DFT results

With r2SCAN meta-GGA, we obtain for delafossite copper(I) gallium oxide in R-3m an average Cu Bader charge of 0.58 e, an average Ga Bader charge of 1.99 e and an average O Bader charge of -1.29 e.

Calculations on La3Ir2PtZn3 in P-62m with r2SCAN meta-GGA yield an elastic modulus c11 of 117 GPa, an elastic modulus c12 of 76.0 GPa, an elastic modulus c13 of 83.0 GPa, an elastic modulus c33 of 153 GPa and an elastic modulus c44 of 43.1 GPa.

With r2SCAN meta-GGA, we obtain for Sc8CoNi2 in C2/m a saturation magnetisation μ_0M_s of 0.009 T and an electron spin polarisation at ε_F of -22 %.

Calculations on La4ZnGeO in Cmcm with r2SCAN meta-GGA yield an interband contribution to ε_2 at 0.5 eV of 38, an interband contribution to ε_2 at 0.75 eV of 33, an interband contribution to ε_2 at 1 eV of 28, an interband contribution to ε_2 at 1.25 eV of 28, an interband contribution to ε_2 at 1.5 eV of 22 and an interband contribution to ε_2 at 2 eV of 15.